Simulation summary

## monoclinic Ca2La3Ir2 intermetallic (space group No. 12)
DFT-r2SCAN results
principal component of the electric field gradient at the iridium site: -11.1 ×10²¹ V/m²
electric field gradient asymmetry η at the iridium nucleus: 0.03

## tetragonal Ta2NbIr intermetallic (space group No. 131)
DFT-r2SCAN results
principal component of the electric field gradient at the iridium site: 4.07 ×10²¹ V/m²
electric field gradient asymmetry η at the iridium nucleus: 0.73
Ir quadrupolar coupling constant CQ (absolute value): 80.3 MHz
frequency of the uppermost Ir NQR line: 43.6 MHz

## B19 MoIr (space group No. 51)
DFT-r2SCAN results
principal component of the electric field gradient at the iridium site: -5.76 ×10²¹ V/m²
electric field gradient asymmetry η at the iridium nucleus: 0.25

## rhombohedral Ca2LaNi3Pt6 intermetallic (space group No. 166)
DFT-r2SCAN results
principal component of the electric field gradient at the platinum site: -26.3 ×10²¹ V/m²
electric field gradient asymmetry η at the platinum nucleus: 0.24

## Pt3AuO6 (space group Cmmm)
DFT-r2SCAN results
principal component of the electric field gradient at the gold site: 19.5 ×10²¹ V/m²
electric field gradient asymmetry η at the gold nucleus: 0.98
Au quadrupolar coupling constant CQ (absolute value): 258 MHz
frequency of the uppermost Au NQR line: 148 MHz

## rhombohedral Sr2LaIrO6 (strontium lanthanum iridium oxide) (space group No. 148)
DFT-r2SCAN results
principal component of the electric field gradient at the iridium site: -28.1 ×10²¹ V/m²
electric field gradient asymmetry η at the iridium nucleus: 0.00
Ir quadrupolar coupling constant CQ (absolute value): 554 MHz
frequency of the uppermost Ir NQR line: 277 MHz

## monoclinic Mg8Pt2Ag intermetallic (space group No. 12)
DFT-r2SCAN results
principal component of the electric field gradient at the platinum site: -7.05 ×10²¹ V/m²
electric field gradient asymmetry η at the platinum nucleus: 0.29

## LaIrGe (space group P213)
DFT-r2SCAN results
principal component of the electric field gradient at the iridium site: 30.7 ×10²¹ V/m²
electric field gradient asymmetry η at the iridium nucleus: 0.00

## YAuGa (space group P63/mmc)
DFT-r2SCAN results
principal component of the electric field gradient at the gold site: 33.4 ×10²¹ V/m²
electric field gradient asymmetry η at the gold nucleus: 0.00
Au quadrupolar coupling constant CQ (absolute value): 441 MHz
frequency of the uppermost Au NQR line: 221 MHz

## rhombohedral K2Nd2IrO7 (potassium neodymium iridium oxide) (space group No. 167)
DFT-r2SCAN results
principal component of the electric field gradient at the iridium site: 6.21 ×10²¹ V/m²
electric field gradient asymmetry η at the iridium nucleus: 0.03

## hexagonal YAuGe (yttrium gold germanide) (space group No. 186)
DFT-r2SCAN results
principal component of the electric field gradient at the gold site: 21.6 ×10²¹ V/m²
electric field gradient asymmetry η at the gold nucleus: 0.00
Au quadrupolar coupling constant CQ (absolute value): 286 MHz
frequency of the uppermost Au NQR line: 143 MHz

## tetragonal CaZrPt intermetallic (space group No. 129)
DFT-r2SCAN results
principal component of the electric field gradient at the platinum site: -16.7 ×10²¹ V/m²
electric field gradient asymmetry η at the platinum nucleus: 0.00